Calculated properties

* Pb2CdSnTe4 [Cccm], +0.8% uniaxial strain along [100]: mBEEF mean density of states in a window of roughly ±0.4 eV centred on EF 0.094 states/eV per atom
* CaCoP2Rh [I-4m2], +1.5% biaxial strain parallel to (100), zero out-of-plane strain: DFT-r2SCAN mean density of states in a window of roughly ±0.2 eV centred on EF 0.468 states/eV per atom, spin polarization near the Fermi level 28.50 %, max. atomic spin moment ms 1.036 μ_B
* MnMoRuZn [F-43m]: MACE-MPA-0 (machine-learned potential) polycrystalline longitudinal sound velocity 5.459 km/s, polycrystalline transverse sound velocity 2.591 km/s, elastic Debye temperature θD 360.1 K
* MoO6Pb3 [C2/m], -1% (001) biaxial strain: DFT-r2SCAN hole conductivity effective mass (directional harmonic mean) 0.580 mₑ, median of the optical transition energies 4.634 eV, ΔE vs. the undeformed cell 1.395 meV/atom, ⟨σ∥⟩ (tension positive) -1.315 GPa
* Ca3CdO4 [R-3m]: DFT-r2SCAN E_form -2.76 eV per atom
* Ag8In3Sn [R3m]: DFT-HSE06 E_form 0.03 eV per atom
* CuMn4Nb5 [P4/mmm]: MACE-MPA-0 (machine-learned potential) (remark: without LO-TO splitting) top zone-centre optical mode 261 cm^-1
* cubic Laves phase Co2Nb, -3.6% axial strain along [111] at fixed cross-section: r2SCAN-L mean density of states in a window of roughly ±0.2 eV centred on EF 1.517 states/eV per atom, ΔE vs. the undeformed cell 24.94 meV/atom, uniaxial stress (+ tensile, − compressive) -17.63 GPa